Compound & Space group & Case & Theory & Remark & Result \\
\hline
Ta4PBr & P4mm, no. 99 & - & DFT (LDA) & - & density of states N(E) averaged over approximately EF ± 0.2 eV 0.649 states/eV per atom \\
Ni3Te2 & P2_1/m, no. 11 & - & revPBE & - & density of states N(E) averaged over approximately EF ± 0.2 eV 0.993 states/eV per atom \\
Hg4As2S & P4/mmm, no. 123 & - & DFT-PBE & - & density of states N(E) averaged over approximately EF ± 0.2 eV 0.467 states/eV per atom \\
TiHfSi2 & Pmmm, no. 47 & - & RPBE & - & density of states N(E) averaged over approximately EF ± 0.2 eV 0.489 states/eV per atom; Fermi velocity averaged over the Fermi surface 4.549 10⁵ m/s \\
SnSi4C2Ge3 & Cm, no. 8 & - & DFT (r2SCAN) & - & density of states N(E) averaged over approximately EF ± 0.2 eV 0.098 states/eV per atom \\
Al & I41/amd & - & DFT (r2SCAN) & - & density of states N(E) averaged over approximately EF ± 0.2 eV 0.462 states/eV per atom; Fermi velocity averaged over the Fermi surface 14.62 10⁵ m/s \\
ThSn & Pm-3m, no. 221 & - & r²SCAN+D3(BJ)-ATM & - & density of states N(E) averaged over approximately EF ± 0.2 eV 1.602 states/eV per atom; Fermi velocity averaged over the Fermi surface 3.699 10⁵ m/s \\
Nb3Au & Pm-3n, no. 223 & -1% uniaxial strain parallel to [111] & DFT-PBEsol & doubtful: the average over energy may be far from the value at the Fermi level itself, and can even change the other way & density of states N(E) averaged over approximately EF ± 0.2 eV 1.376 states/eV per atom \\
L10 PtZn & - & biaxially strained by -0.5% in the (001) plane & WC & - & density of states N(E) averaged over approximately EF ± 0.2 eV 0.228 states/eV per atom; Fermi velocity averaged over the Fermi surface 11.07 10⁵ m/s \\
PtPdSi2 & Pmn2_1, no. 31 & - & TPSS & - & density of states N(E) averaged over approximately EF ± 0.2 eV 0.271 states/eV per atom \\
In2CN & P4/mmm, no. 123 & constrained to the Zr2CN lattice & DFT (LDA) & - & density of states N(E) averaged over approximately EF ± 0.2 eV 0.396 states/eV per atom; Fermi velocity averaged over the Fermi surface 5.741 10⁵ m/s \\
CuPt2O3 & I4/mmm, no. 139 & constrained to the CuNi2O3 lattice & DFT-PBE & - & density of states N(E) averaged over approximately EF ± 0.2 eV 0.500 states/eV per atom \\
NbW2Mo & Imm2, no. 44 & shear strain of +5.4% between the [001] and [100] directions & DFT-PBE & - & density of states N(E) averaged over approximately EF ± 0.2 eV 0.441 states/eV per atom; strain energy Es 15.79 meV per atom; shear stress 5.700 GPa \\
TiMo & Cmmm & +0.5% uniaxial strain along [010] & PW91+SOC & - & density of states N(E) averaged over approximately EF ± 0.2 eV 1.199 states/eV per atom; Fermi velocity averaged over the Fermi surface 4.380 10⁵ m/s \\
AlCu & P4/mmm, no. 123 & +2% biaxial strain in (110), no Poisson relaxation & DFT-PBE & - & density of states N(E) averaged over approximately EF ± 0.2 eV 0.338 states/eV per atom; Fermi velocity averaged over the Fermi surface 9.951 10⁵ m/s; strain energy Es 8.622 meV per atom; ⟨σ∥⟩ (tension positive) 4.822 GPa \\
BaMn2SnO6 & P4/mmm, no. 123 & - & DFT-PBEsol & - & density of states N(E) averaged over approximately EF ± 0.2 eV 0.228 states/eV per atom; spin polarisation near the Fermi level 84.45 %; largest single-site spin moment (m_max) 2.881 μ_B \\
TiVGe2 & R-3m & - & DFT-PBE & - & density of states N(E) averaged over approximately EF ± 0.2 eV 0.788 states/eV per atom; Fermi velocity averaged over the Fermi surface 2.472 10⁵ m/s \\
IrCoPdSi6 & P3m1, no. 156 & at 4.5 gigapascals & DFT (LDA) & - & density of states N(E) averaged over approximately EF ± 0.2 eV 0.236 states/eV per atom \\
Nb6CoCu & Pm-3, no. 200 & +0.8% uniaxial strain parallel to [001] & DFT-PBEsol & - & density of states N(E) averaged over approximately EF ± 0.2 eV 0.955 states/eV per atom; strain energy Es 0.973 meV per atom; longitudinal stress in uniaxial tension (+) or compression (−) 2.614 GPa \\
Fe2Co4InSi & R-3m & - & DFT (r2SCAN) & doubtful & density of states N(E) averaged over approximately EF ± 0.2 eV 0.187 states/eV per atom; spin polarisation near the Fermi level 69.71 % \\
Ni3Cu3Sn2 & R-3m, no. 166 & at 20 gigapascals & DFT-PBE & - & density of states N(E) averaged over approximately EF ± 0.2 eV 0.382 states/eV per atom \\
CaAu5 & F-43m, no. 216 & -3% biaxial strain in (111), no Poisson relaxation & DFT (r2SCAN) & - & density of states N(E) averaged over approximately EF ± 0.2 eV 0.315 states/eV per atom \\
Nb2CO2 & - & atomically thin sheet & DFT-PBEsol & - & density of states N(E) averaged over approximately EF ± 0.2 eV 0.198 states/eV per atom \\
rock-salt AgF & - & biaxially strained by +2.25% in the (001) plane & WC & doubtful & density of states N(E) averaged over approximately EF ± 0.2 eV 0.181 states/eV per atom \\
InSb & Pmmn & -3% uniaxial strain along [010], other dimensions held & rSCAN & - & density of states N(E) averaged over approximately EF ± 0.2 eV 0.383 states/eV per atom; Fermi velocity averaged over the Fermi surface 11.63 10⁵ m/s \\
PdNiSn2 & P2_1/m, no. 11 & - & DFT (LDA) & - & density of states N(E) averaged over approximately EF ± 0.2 eV 0.314 states/eV per atom \\
CrP & P6_3/mmc, no. 194 & - & DFT-PBE & - & density of states N(E) averaged over approximately EF ± 0.2 eV 0.594 states/eV per atom; Fermi velocity averaged over the Fermi surface 3.630 10⁵ m/s \\
ZrSnS2Se2 & - & atomically thin sheet, ε_biax = +1.2% in plane & WC & - & density of states N(E) averaged over approximately EF ± 0.2 eV 0.170 states/eV per atom \\
face-centered cubic Au & - & biaxially strained by -0.75% in the (001) plane & DFT (r2SCAN) & - & density of states N(E) averaged over approximately EF ± 0.2 eV 0.271 states/eV per atom; Fermi velocity averaged over the Fermi surface 14.25 10⁵ m/s; strain energy Es 0.462 meV per atom; ⟨σ∥⟩ (tension positive) -0.477 GPa \\
cubic SnP & - & -1.5% uniaxial strain parallel to [001] & DFT-PBEsol & - & density of states N(E) averaged over approximately EF ± 0.2 eV 0.316 states/eV per atom; strain energy Es 2.423 meV per atom; longitudinal stress in uniaxial tension (+) or compression (−) -2.662 GPa \\
RuNiSi4 & R-3m, no. 166 & at 8 gigapascals & vdW-DF-cx & - & density of states N(E) averaged over approximately EF ± 0.2 eV 0.329 states/eV per atom \\
TiWC2 & R-3m, no. 166 & - & DFT (r2SCAN) & - & density of states N(E) averaged over approximately EF ± 0.2 eV 0.300 states/eV per atom; Fermi velocity averaged over the Fermi surface 6.115 10⁵ m/s \\